Computed values

According to a mean-field microkinetic model on rev-vdW-DF2 (worse than guessing on published processes), thermal Ru ALD on the Ru(10$\bar{1}$1) surface with Ru(PhEt)(1,3-CHD) precursor followed by H$_{2}$ co-reactant (doses: 10 Pa for 2 s then 100 Pa for 10 s, with 5 s purges, PhEt: ethylbenzene, chd: 1,3-cyclohexadiene) (remark: this model missed its lab check; the model has no sink for the precursor's carbon, so any that stays limits growth; no growth of Ru, with solid C favoured; that may be false, as this functional puts deposition too far uphill; not yet steady) has a net Ru gain per ALD cycle at a substrate temperature of 100 °C of 0.040 atoms/nm².